PBEsol+DMFT run on VPd (Pnma), (100) surface, 9.2 Å film finished: largest lasting moment of a d shell in the paramagnet = 2.576 μB, largest instantaneous moment of a d shell = 3.001 μB